Compound & Symmetry & System & Theory & Remark & Result \\
\hline
ordered Hg$_{0.8}$Zn$_{0.2}$Se$_{0.4}$Te$_{0.6}$ & Imm2 & - & PET-OMAD-S (machine-learned potential) & - & lowest optical phonon at the zone centre (negative if imaginary) 10.54 cm⁻¹ \\
Mg3Nb2O8 & C2/m & -3% uniaxial strain along [001] & HSE06 hybrid DFT & - & lowest optical phonon at the zone centre (negative if imaginary) 126.2 cm⁻¹ \\
ordered LaP$_{0.25}$As$_{0.25}$Sb$_{0.5}$ & P2/m & +1% uniaxial strain along [001], other dimensions held & PET-OMat-S (machine-learned potential) & - & lowest optical phonon at the zone centre (negative if imaginary) 65.30 cm⁻¹ \\
1T-TiS2 & P-3m1 & -2% uniaxial strain along [11-20] & DFT-LDA & - & lowest optical phonon at the zone centre (negative if imaginary) 194.1 cm⁻¹ \\
ordered Hf$_2$Ta$_{0.5}$Nb$_{0.5}$C$_3$ & C2/m & - & PET-OMat-S (machine-learned potential) & - & lowest optical phonon at the zone centre (negative if imaginary) 106.0 cm⁻¹ \\
ordered PbZr$_{0.5}$Ti$_{0.5}$O$_3$ & Cm & -1.5% biaxial strain in the (010) plane & HSE06 hybrid DFT & - & lowest optical phonon at the zone centre (negative if imaginary) 29.70 cm⁻¹ \\
As1 Ba1 H1 & P2$_1$/m & - & PBEsol0+SOC & - & lowest optical phonon at the zone centre (negative if imaginary) 51.99 cm⁻¹ \\
Bi1 Cs1 Na2 & Fm$\bar{3}$m & - & DFT (PBEsol) & - & lowest optical phonon at the zone centre (negative if imaginary) 51.29 cm⁻¹ \\
Al3 Ir1 Ti1 & P3m1 & - & PET-MAD-S 1.6 (machine-learned potential) & - & lowest optical phonon at the zone centre (negative if imaginary) 115.8 cm⁻¹ \\
TlTaF6 & R-3m & - & HSE06 hybrid DFT & - & lowest optical phonon at the zone centre (negative if imaginary) -30.17 cm⁻¹ \\
Fe2CrCSn & P4/mmm & - & PET-OMat-S (machine-learned potential) & - & lowest optical phonon at the zone centre (negative if imaginary) 109.4 cm⁻¹ \\
C1 Ge3 Pb1 Si3 & R3m & - & r2SCAN meta-GGA & - & lowest optical phonon at the zone centre (negative if imaginary) 51.91 cm⁻¹ \\
In2GaAlSb4 & Cm & - & r2SCAN meta-GGA & - & lowest optical phonon at the zone centre (negative if imaginary) 39.19 cm⁻¹ \\
Ba2LaRuO6 & R-3 & -1.5% biaxial strain in the (0001) plane & r2SCAN meta-GGA & not the ground state & lowest optical phonon at the zone centre (negative if imaginary) -50.43 cm⁻¹ \\
Nb5 Pd1 & Cmmm & -1% biaxial strain in the (010) plane & PET-OMat-S (machine-learned potential) & - & lowest optical phonon at the zone centre (negative if imaginary) 111.4 cm⁻¹ \\
LiCaP & P-62m & - & DFT (PBEsol) & - & lowest optical phonon at the zone centre (negative if imaginary) 150.2 cm⁻¹ \\
Hg1 Se1 Te2 Zn2 & Cm & - & DFT (PBEsol) & - & lowest optical phonon at the zone centre (negative if imaginary) 31.22 cm⁻¹ \\
Cd1 Hg5 S2 Se4 & P1 & +1% biaxial strain in the (001) plane & r2SCAN meta-GGA & - & lowest optical phonon at the zone centre (negative if imaginary) 19.59 cm⁻¹ \\
Ba1 Ir1 O6 Sn1 & P312 & on the lattice of BaIrGeO6 & DFT (PBEsol) & - & lowest optical phonon at the zone centre (negative if imaginary) 82.82 cm⁻¹ \\
Be2Zn3S4Se & I-4m2 & +1.2% shear strain between [100] and [001] & r2SCAN meta-GGA & - & lowest optical phonon at the zone centre (negative if imaginary) 74.01 cm⁻¹; mean electronic relative permittivity 5.372; long-wavelength refractive index (mean over directions) 2.318 \\
Mg2HgZnTe4 & R3m & - & DFT (PBEsol) & - & lowest optical phonon at the zone centre (negative if imaginary) 19.07 cm⁻¹; lattice thermal conductivity across the c axis at 300 K 2.630 W/(m K) \\
As3 Ba1 W1 & C2/m & - & DFT (PBEsol) & - & lowest optical phonon at the zone centre (negative if imaginary) 58.69 cm⁻¹ \\
ordered K$_{1.5}$Rb$_{0.5}$AgBi & Pm & - & DFT (PBEsol) & - & lowest optical phonon at the zone centre (negative if imaginary) 38.89 cm⁻¹ \\
AuNCO & Cmcm & - & r²SCAN+D3(BJ) & - & lowest optical phonon at the zone centre (negative if imaginary) 28.79 cm⁻¹ \\